Computed values

At the MACE-MPA-0 (machine-learned potential) level, Ba2In6Cd (P-3m1) shows an elastic constant C44 of 17.20 GPa, a Poisson's ratio (Hill average) of 0.286, a longitudinal speed of sound in a polycrystal of 2.789 km/s, a transverse speed of sound in a polycrystal of 1.527 km/s and an elastic Debye temperature of 162.3 K.

According to PET-OMat-S (machine-learned potential), NaIBr2 (#166) has an elastic constant C44 of 1.36 GPa and a Poisson's ratio (Hill average) of 0.394.

According to MACE-MPA-0 (machine-learned potential), UNiSb (#194) has an elastic constant C44 of 63.98 GPa and a Poisson's ratio (Hill average) of 0.341.

According to r²SCAN, Hg6TeS5 (P31m) has an elastic constant C44 of 11.80 GPa, a Poisson's ratio (Hill average) of 0.380, a longitudinal speed of sound in a polycrystal of 3.115 km/s, a transverse speed of sound in a polycrystal of 1.371 km/s and an elastic Debye temperature of 152.4 K.

At the SevenNet-l3i5 (machine-learned potential) level, LaAu2O4 (#88) shows an elastic constant C44 of 31.24 GPa, a Poisson's ratio (Hill average) of 0.376, a longitudinal speed of sound in a polycrystal of 4.219 km/s, a transverse speed of sound in a polycrystal of 1.880 km/s and an elastic Debye temperature of 259.4 K.

At the SevenNet-0 (machine-learned potential) level, Gd2Pd6In (#164) shows an elastic constant C44 of 7.88 GPa, a Poisson's ratio (Hill average) of 0.431, a longitudinal speed of sound in a polycrystal of 3.380 km/s, a transverse speed of sound in a polycrystal of 1.179 km/s and an elastic Debye temperature of 147.8 K.

According to SevenNet-l3i5 (machine-learned potential), Y2Se3 (R-3) has an elastic constant C44 of 20.57 GPa, a Poisson's ratio (Hill average) of 0.284, a longitudinal speed of sound in a polycrystal of 3.900 km/s, a transverse speed of sound in a polycrystal of 2.143 km/s and an elastic Debye temperature of 228.1 K.

According to MACE-MPA-0 (machine-learned potential), CdRuNi2C (#123) has an elastic constant C44 of 45.37 GPa, a Poisson's ratio (Hill average) of 0.331, a longitudinal speed of sound in a polycrystal of 5.065 km/s, a transverse speed of sound in a polycrystal of 2.545 km/s and an elastic Debye temperature of 368.4 K.

According to PET-MAD-S 1.6 (machine-learned potential), Hf2RhPd3 (#99) has an elastic constant C44 of 63.50 GPa and a Poisson's ratio (Hill average) of 0.390.

According to PET-OMat-S (machine-learned potential), Fe2Pt3Ni2 (I4mm) has an elastic constant C44 of 100.4 GPa, a Poisson's ratio (Hill average) of 0.182, a longitudinal speed of sound in a polycrystal of 3.748 km/s, a transverse speed of sound in a polycrystal of 2.337 km/s and an elastic Debye temperature of 323.6 K.

According to HSE, Ti2Fe2Rh2GaAl (#115) has an elastic constant C44 of 156.6 GPa, a Poisson's ratio (Hill average) of 0.225, a longitudinal speed of sound in a polycrystal of 7.084 km/s, a transverse speed of sound in a polycrystal of 4.221 km/s and an elastic Debye temperature of 592.6 K.

At the SevenNet-l3i5 (machine-learned potential) level, MgAg6Al (P4/mmm) shows an elastic constant C44 of 22.00 GPa, a Poisson's ratio (Hill average) of 0.406, a longitudinal speed of sound in a polycrystal of 3.678 km/s, a transverse speed of sound in a polycrystal of 1.460 km/s and an elastic Debye temperature of 188.9 K.

At the SevenNet-0 (machine-learned potential) level, GdRu2GeSi (#107) shows an elastic constant C44 of 31.81 GPa, a Poisson's ratio (Hill average) of 0.353, a longitudinal speed of sound in a polycrystal of 4.652 km/s, a transverse speed of sound in a polycrystal of 2.217 km/s and an elastic Debye temperature of 284.9 K.

At the MACE-MPA-0 (machine-learned potential) level, LaCdSbS (#166) shows an elastic constant C44 of 6.41 GPa, a Poisson's ratio (Hill average) of 0.402, a longitudinal speed of sound in a polycrystal of 3.219 km/s, a transverse speed of sound in a polycrystal of 1.304 km/s and an elastic Debye temperature of 143.1 K.

At the MACE-MPA-0 (machine-learned potential) level, MnCuGa2 (#123) shows an elastic constant C44 of 40.67 GPa, a Poisson's ratio (Hill average) of 0.356, a longitudinal speed of sound in a polycrystal of 4.435 km/s, a transverse speed of sound in a polycrystal of 2.096 km/s and an elastic Debye temperature of 293.7 K.

At the DFT-LDA level, Sc2MnAgC (#123) (remark: not the ground state; doubtful) shows an elastic constant C44 of 53.07 GPa, a Poisson's ratio (Hill average) of 0.285, a longitudinal speed of sound in a polycrystal of 6.406 km/s, a transverse speed of sound in a polycrystal of 3.515 km/s and an elastic Debye temperature of 477.1 K.

According to PET-OMAD-S (machine-learned potential), Al2GaN2As (#107) has an elastic constant C44 of 51.35 GPa, a Poisson's ratio (Hill average) of 0.329, a longitudinal speed of sound in a polycrystal of 6.109 km/s, a transverse speed of sound in a polycrystal of 3.087 km/s and an elastic Debye temperature of 444.6 K.

At the SevenNet-0 (machine-learned potential) level, Fe2NiB2 (#127) shows an elastic constant C44 of 130.8 GPa, a Poisson's ratio (Hill average) of 0.321, a longitudinal speed of sound in a polycrystal of 7.299 km/s, a transverse speed of sound in a polycrystal of 3.746 km/s and an elastic Debye temperature of 612.1 K.

According to MACE-MPA-0 (machine-learned potential), TaAg5Zn4 (#123) has an elastic constant C44 of 43.81 GPa, a Poisson's ratio (Hill average) of 0.359, a longitudinal speed of sound in a polycrystal of 3.557 km/s, a transverse speed of sound in a polycrystal of 1.669 km/s and an elastic Debye temperature of 220.5 K.

At the PET-OMat-S (machine-learned potential) level, MnCd2 (#123) (remark: not the ground state) shows an elastic constant C44 of 29.33 GPa, a Poisson's ratio (Hill average) of 0.283, a longitudinal speed of sound in a polycrystal of 3.318 km/s, a transverse speed of sound in a polycrystal of 1.825 km/s and an elastic Debye temperature of 214.9 K.

According to SevenNet-l3i5 (machine-learned potential), Au2Cu3 (R-3m) has an elastic constant C44 of 37.79 GPa, a Poisson's ratio (Hill average) of 0.406, a longitudinal speed of sound in a polycrystal of 3.620 km/s, a transverse speed of sound in a polycrystal of 1.444 km/s and an elastic Debye temperature of 199.0 K.

According to PET-OMat-S+D3(BJ) (machine-learned potential), BaFeSO6 (#149) has an elastic constant C44 of 41.06 GPa, a Poisson's ratio (Hill average) of 0.308, a longitudinal speed of sound in a polycrystal of 5.994 km/s, a transverse speed of sound in a polycrystal of 3.157 km/s and an elastic Debye temperature of 444.4 K.

According to MACE-MPA-0 (machine-learned potential), CuCo3Al2 (#123) has an elastic constant C44 of 137.3 GPa, a Poisson's ratio (Hill average) of 0.281, a longitudinal speed of sound in a polycrystal of 6.604 km/s, a transverse speed of sound in a polycrystal of 3.648 km/s and an elastic Debye temperature of 534.9 K.

According to EAM (force field), Fe3CoNi4 (P4/mmm) has an elastic constant C44 of 106.7 GPa, a Poisson's ratio (Hill average) of 0.324, a longitudinal speed of sound in a polycrystal of 5.174 km/s, a transverse speed of sound in a polycrystal of 2.638 km/s and an elastic Debye temperature of 392.9 K.